First-principles data

When a (001)-oriented surface of Cs₃CaSn₂Br₉ (space group Ima2) is calculated with r2SCAN+rVV10, the surface energy is 0.24 J/m².
We ran r2SCANh on Sr₁₆Bi₇PdPtSc₇O₄₈ (space group P1̄) and found that its volume is 13.5 Å³ per atom.
We ran GGA-PBEsol on TlBiMoO5 (space group P-1) and found that its net magnetic moment is 0.00 μB per atom.
We ran r2SCAN+U on KMnO4 (space group Pnma) (element: O) and found that its energy of a vacancy of O in a face is 0.79 eV.
When the (110) surface of Zr15WN16 (space group Cmmm) is calculated with the study of adsorption in HSE06+D4 (starting from r2SCAN's structures), the adsorption energy of H by HSE06+D4 is -1.03 eV, the adsorption energy of N by HSE06+D4 is -0.71 eV and the adsorption energy of H less that of N by HSE06+D4 is -0.32 eV.
We ran r2SCAN+rVV10 on BiSc2O3Cl3 (space group P31m) and found that its shear modulus is 32 GPa and its Young's modulus is 86 GPa.
We ran r²SCAN on D022 TaPt3 (space group I4/mmm) and found that its formation energy is -0.76 eV per atom.
When Sc₂Pt₂In (space group P4₂/mnm) is calculated with GGA-PBEsol, the volume is 18.6 Å³ per atom.
When Y₃O₂ (space group Immm) is calculated with r²SCAN, the surface energy of the lowest termination of the easiest face is 0.91 J/m² and the work function of the lowest termination of the easiest face is 2.85 eV.
We ran r²SCAN on a (120)-oriented surface of ZnBeAlPN₄ (space group P2₁/c) and found that its surface energy is 1.74 J/m².
We ran GGA-PBEsol on a (111)-oriented surface of Nb₆O (space group C2/m) and found that its work function is 3.64 eV.
When a (221)-oriented surface of PmB₄ (space group P4/mbm) is calculated with RPBE, the adsorption energy of N by RPBE is -1.10 eV.
We ran r²SCAN on the neutral Va_O defect in MgAlV₄O₈ (space group F4̄3m) and found that its change of the net moment by a vacancy is 1.15 μB.
When KZr₂N₃ (space group P3̄m1) is calculated with HSE, the formation energy is -1.42 eV per atom.
When AlTiNbO₆ (space group I4) is calculated with r²SCAN, the bulk modulus is 114 GPa.
We ran r2SCAN+U on ZnMnTeO6 (space group P42nm) and found that its volume is 10.4 Å³ per atom.
When Sr2SnGeTe4 (space group R-3m) is calculated with the study of doping limits (r2SCAN, against HSE06's band edges), the p-type doping limit above the valence-band top is 0.36 eV and the n-type doping limit below the conduction-band bottom is 1.13 eV.
When a (001)-oriented surface of Lu₃Zr₄Pd₄ (space group I4/mmm) is calculated with r²SCAN, the work function is 3.88 eV.
When Ag₂MoO₅ (space group P1̄) is calculated with r2SCAN+U, the volume is 14.2 Å³ per atom.
We ran r²SCAN on a (010)-oriented surface of ordered Ga₀.₅Al₁.₅O₃ (space group P2₁) and found that its surface energy is 1.55 J/m².
When TlAcS2 (space group R-3m) is calculated with r2SCAN+rVV10, the density is 6.67 g/cm³ and the cohesive energy is 4.79 eV/atom.
When a (001)-oriented surface of Er₁₁Ni₈Bi₁₁ (space group C2) is calculated with r²SCAN (remark: on (001), C next to Ni, H to Er and Ni), the barrier to splitting gaseous CH4 in r2SCAN is 0.25 eV, the barrier to splitting adsorbed CH4 in r2SCAN is 0.46 eV, the transition-state energy for splitting CH4 in r2SCAN is 0.25 eV and the energy of CH4's fragments side by side in r2SCAN is -0.08 eV.
We ran r²SCAN on Sr₃Pt₂O₇ (space group Cmc2₁) (elements: metals) and found that its energy of the cheapest swap of two unlike atoms is 3.82 eV.
We ran r2SCAN+rVV10 on (CH₄)(S₈) (space group P4/n) and found that its net magnetic moment is 0.00 μB per atom.